Computed values

At the HSE06 level, ZrTi2MoZn2 [Cmmm] shows a theoretical bandgap energy of 0.00 eV. According to PBEsol, LiCo2IO6 [R3, rhombohedral] (-0.75% (10-10) biaxial strain) has a theoretical bandgap energy of 0.28 eV. According to r²SCAN, Zr4ZnCdC2 [P-6m2] has a theoretical bandgap energy of 0.00 eV. In experiments on unstrained Mo3Te4 (hR15, R-3), the band gap is 0 eV (a metal, no gap). According to r²SCAN, molybdenum telluride (Mo3Te4) [R-3, rhombohedral] (+0.8% (11-20) biaxial strain) has a theoretical bandgap energy of 0.00 eV.